DFT results

crystal & symmetry & case & theory & result \\
\hline
LiLuHf4Zr15O39 & P1 & - & DFT (r2SCAN) & density 6.76 g/cm³; energy above competing phases 42 meV/atom; cohesive energy 7.44 eV/atom \\
orthorhombic B4O3N2 & Cmcm, orthorhombic & - & r2SCAN+rVV10 & electron self-trapping energy 0.37 eV; depth of the self-trapped electron's level 2.99 eV \\
orthorhombic Zr14CsS12 & Cmmm, orthorhombic & compare: mixture & DFT (PBEsol) & volume in PBEsol 20.14 Å³ per atom; formation energy in PBEsol -1.538 eV per atom \\
hexagonal W3TaLiTe2S6 & P63/mmc, hexagonal & - & DFT (r2SCAN) & bulk modulus 51 GPa \\